In experiments on unstrained ZnTe (F-43m), the band gap is 2.26 eV (bulk).
Task: estimate the PBE0 result for sphalerite ZnTe (-1.6% [001] uniaxial strain).
Answer: calculated band gap 2.46 eV